{"compound": "intermetallic Pd3Ni4", "space_group": "Immm", "method": "MACE-MPA-0 (machine-learned potential)", "G_VRH [GPa]": 72.44, "E_VRH [GPa]": 191.4, "Poisson's ratio (Voigt–Reuss–Hill average)": 0.321, "polycrystalline longitudinal sound velocity [km/s]": 5.205, "polycrystalline transverse sound velocity [km/s]": 2.671, "θ_D from the mean sound velocity [K]": 379.4}